First-principles data

According to GGA-PBEsol, Ca2Al2SiGeO8F2 (C2) has a VRH shear modulus G of 67.99 GPa, a Hill Young's modulus E_H of 172.3 GPa, an isotropic Poisson ratio (VRH) of 0.267, a polycrystalline longitudinal sound velocity of 7.553 km/s and a transverse sound velocity v_t of the polycrystalline aggregate of 4.259 km/s.